Simulation summary

## MgTa₂C₃ (space group C2/m)
DFT-r2SCAN results
volume per atom: 11 Å³/atom

## Ti2Sn2N (space group P63/mmc)
DFT-r2SCAN results
volume per atom: 17 Å³/atom

## CdZnF₄ (space group I4₁/a)
DFT-r2SCAN results
volume per atom: 12 Å³/atom

## Th4Os3 (space group I-43d)
DFT-r2SCAN results
volume per atom: 25 Å³/atom